{"compound": "SrCaRu2O6", "space_group": "I-42m, no. 121", "system": "+2% uniaxial strain along [100]", "method": "r2SCAN meta-GGA", "density of states within about 0.2 eV of the Fermi energy [states/eV per atom]": 0.755, "strain energy [meV/atom]": 1.908, "σ_uniaxial (tensile > 0) [GPa]": 2.873}
{"compound": "fcc Co", "method": "DFT (PBEsol)", "net magnetization [μ_B/atom]": 1.6, "expt.": "saturation moment per atom 1.7 μB (fcc, approximate value)"}
{"compound": "ZrTi4N5", "space_group": "R-3m", "system": "+2% uniaxial strain along [0001], other dimensions held", "method": "DFT (PBEsol)", "average nearest-neighbour interatomic distance [angstrom]": 2.139, "shortest Ti nearest-neighbour distance [angstrom]": 2.117, "longest Ti–neighbour distance in the first coordination sphere [angstrom]": 2.139}
{"compound": "AuAlBr4", "space_group": "Cmmm, no. 65", "method": "PBE+D3(BJ)", "atomic volume [A^3/atom]": 27}
{"compound": "RuPdGe", "space_group": "P4/nmm, no. 129", "method": "DFT (PBEsol)", "remark": "doubtful", "net magnetization [μ_B/atom]": 0.1}
{"compound": "Mn2ZnS3", "space_group": "Immm", "system": "+4.5% uniaxial strain along [001]", "method": "SCAN", "remark": "not the ground state", "density of states within about 0.2 eV of the Fermi energy [states/eV per atom]": 0.138, "spin polarisation of the electronic states near the Fermi level [%]": 10.67, "largest atomic spin magnetic moment [μ_B]": 4.402}
{"compound": "Al2SeS", "space_group": "Pmn21", "system": "+1% uniaxial strain along [001]", "method": "DFT (PBE)", "lattice parameter a [angstrom]": 3.747, "lattice parameter b [angstrom]": 5.758, "lattice parameter c [angstrom]": 9.459, "volumetric mass density [g/cm3]": 2.685, "average nearest-neighbour interatomic distance [angstrom]": 2.356, "shortest Se nearest-neighbour distance [angstrom]": 2.436}
{"compound": "SnHfO2S", "space_group": "P4/mmm, no. 123", "system": "at 6 GPa", "method": "GLLB-SC", "hole effective mass (harmonic mean over directions) [m0]": 0.141}
{"compound": "Ga4AlP5", "space_group": "Imm2", "system": "-3.6% biaxial strain in the (001) plane", "method": "HSE06@PBE", "calculated energy gap [eV]": 1.9}
{"compound": "AlV", "space_group": "P4/mmm, no. 123", "method": "DFT (PBE)", "atomic volume [A^3/atom]": 14}
{"compound": "Sn3SSe2", "space_group": "P-3m1, no. 164", "system": "at 1.5 GPa", "method": "MACE-MPA-0 (machine-learned potential)", "remark": "without LO-TO splitting", "top zone-centre optical mode [cm⁻¹]": 205}
{"compound": "Hf2SnGeO8", "space_group": "Immm, no. 71", "system": "-1.6% biaxial strain in the (001) plane", "method": "DFT (PBE)", "hole effective mass (harmonic mean over directions) [m0]": 1.733, "strain energy [meV/atom]": 11.39, "average in-plane normal stress (+ tensile, − compressive) [GPa]": -9.724}